Computed values

Calculations on cubic BaMoO$_{3}$(100)/orthorhombic KAs(001) with r²SCAN+rVV10 with HSE06 band edges (remark: this method failed a lab check: a barrier's change between two metals on one substrate) yield an electron barrier of 0.15 eV and a hole barrier of 1.19 eV.

With r²SCAN+rVV10, we obtain for P63/mmc MnAs(10-10) on I-42d MgSiAs2(100) a shortest distance across of 2.38 Å and an interface dipole of 0.14 eV.

Calculations on the junction between AlAs and Al$_{0.5625}$Ga$_{0.4375}$As$_{0.6875}$P$_{0.3125}$, (001) orientation, at the in-plane lattice constant of GaAs with HSE06 + SOC yield an electron barrier from the first layer into the second of 0.075 eV, a hole barrier from the first layer into the second of -0.156 eV, a calculated first layer's gap of 1.971 eV and a calculated second layer's gap of 1.890 eV.

With r²SCAN+rVV10, we obtain for orthorhombic Si$_{2}$CN$_{4}$(100) covered by hexagonal Pt$_{2}$Ge(10$\bar{1}$0) a shortest distance across of 1.99 Å and an interface dipole of -0.82 eV.

With r²SCAN+rVV10, we obtain for tetragonal CuInSe$_{2}$(103) covered by trigonal Ta$_{2}$C(01$\bar{1}$1) (remark: this method failed a lab check: work of separation) a work of separation of 2.22 J/m².

Calculations on LaTe on InP(110) with r2SCAN meta-GGA yield an interface energy of 0.10 J/m².

With r²SCAN+rVV10 with HSE06 band edges, we obtain for R-3c Al2O3(0001) on Pa-3 RuTe2(111) a valence offset (film less substrate) of -0.15 eV and a conduction offset (film less substrate) of 7.35 eV.

With r²SCAN+rVV10, we obtain for I41/amd Mo2N(101) on Pmmn Ag3Sn(021) a work of separation of 3.53 J/m², a shortest distance across of 2.83 Å and a contact potential of -0.40 eV.

With r²SCAN+rVV10, we obtain for rhombohedral MgCN$_{2}$(01$\bar{1}$2) covered by orthorhombic YCrO$_{3}$(110) a work of separation of 0.96 J/m², a shortest distance across of 2.01 Å and an interface dipole of 0.31 eV.

With r²SCAN with hybrid band edges, we obtain for Ga$_{2}$O$_{3}$ in contact with monolayer MoTe$_{2}$ (remark: a learned potential made the glass; this method failed its lab check) an electron barrier of -0.324 eV and a hole barrier of 3.636 eV.

Calculations on B$_{0.8}$Si$_{0.2}$O$_{1.6}$ in contact with monolayer MoS$_{2}$ with dielectric-dependent PBE0 (remark: a learned potential made the glass; this method failed its lab check) yield a calculated insulator gap of 10.383 eV.

Calculations on the tetragonal InGaSb$_{2}$(100) [zincblende (110)]/tetragonal CdZnTe$_{2}$(112) [zincblende (110)] heterointerface, fit 4 with r²SCAN+rVV10 (remark: not checked against measurements) yield a valence offset (film less substrate) of 0.67 eV and a conduction offset (film less substrate) of -0.59 eV.

With r2SCAN meta-GGA, we obtain for TaSi$_{2}$(10$\bar{1}$0)/Si(001) contact with B dopant atoms on interfacial Si sites (1.12×10¹⁴ atoms/cm²) (remark: a nearly equal site gives another shift; the contact is strongly strained; an idealized interface; this method failed its lab check) an energy relative to the main interface site (in place of Si, in the interior of Si) of 0.66 eV, an energy relative to the main interface site (in place of Si, in the sixth atomic layer of Si) of 0.49 eV, an energy relative to the main interface site (in place of Si, in the third atomic layer of Si) of 0.24 eV, an energy relative to the main interface site (in place of Si, in the second atomic layer of Si) of 0.00 eV, an energy relative to the main interface site (in place of Si, in the first atomic layer of Si) of 0.10 eV and an energy relative to the main interface site (in place of Si, in the first atomic layer of TaSi2) of 0.00 eV.

With r²SCAN+rVV10 with HSE06 band edges, we obtain for F-43m LuNiSb(110) on R-3m RbHoSe2(10-14) (remark: 4f levels left out) a valence offset (film less substrate) of 1.74 eV and a conduction offset (film less substrate) of -0.48 eV.

With r²SCAN with HSE06 band edges, we obtain for ZnTe(110) with a Pd$_{2}$Ga overlayer (remark: this method failed its lab check) an electron barrier of 0.92 eV and a hole barrier of 1.04 eV.

With r²SCAN+rVV10, we obtain for tetragonal FeF$_{2}$(001) covered by tetragonal YSi$_{2}$(001) a shortest distance across of 2.23 Å and an interface dipole of 0.88 eV.

Calculations on the rhombohedral InSe(0001)/hexagonal BN(0001) heterointerface with r²SCAN+rVV10 with HSE06 band edges yield a valence offset (film less substrate) of 1.23 eV and a conduction offset (film less substrate) of -3.17 eV.

Calculations on AlN(000$\bar{1}$) with a PtGa$_{2}$ overlayer with r2SCAN meta-GGA yield an interface energy of 1.94 J/m².

With r²SCAN+rVV10 with HSE06 band edges, we obtain for Fm-3m YSb(100) on R-3m B6P(10-11) (remark: this method failed a lab check: a barrier's change between two metals on one substrate) an electron barrier of 1.03 eV and a hole barrier of 2.17 eV.

With r²SCAN with HSE06 band edges, we obtain for Si(111) with a ScIr overlayer (remark: this method failed its lab check) an electron barrier of 0.33 eV and a hole barrier of 0.79 eV.

With r2SCAN meta-GGA, we obtain for Zr_Ni at the NiSi$_{2}$(110)/Si(110) interface (1.59×10¹⁴ atoms/cm²) (remark: another sort of site lies lower; an idealized interface; this method failed its lab check) an energy relative to the main interface site (as an interstitial, in the interior of Si) of 1.48 eV, an energy relative to the main interface site (in place of Ni, in the first atomic layer of NiSi2) of 0.00 eV, an energy relative to the main interface site (in place of Si, in the first atomic layer of NiSi2) of -1.32 eV, an energy relative to the main interface site (in place of Ni, in the second atomic layer of NiSi2) of 0.75 eV, an energy relative to the main interface site (in place of Si, in the interior of NiSi2) of -0.57 eV and an energy relative to the main interface site (in place of Ni, in the interior of NiSi2) of 1.45 eV.

With r²SCAN+rVV10, we obtain for I41/amd YSi2(001) on Pnma SrHfO3(010) a shortest distance across of 1.79 Å and an interface dipole of 1.43 eV.

With r²SCAN+rVV10, we obtain for 413 MAX phase AlTi$_{4}$N$_{3}$(0001) covered by rutile-type RuO$_{2}$(100) a work of separation of 5.96 J/m², a shortest distance across of 1.90 Å and a contact potential of 0.91 eV.

With r²SCAN+rVV10 with HSE06 band edges, we obtain for Cu(111) on top of CaCO$_{3}$(10$\bar{1}$4) an electron barrier of 3.67 eV.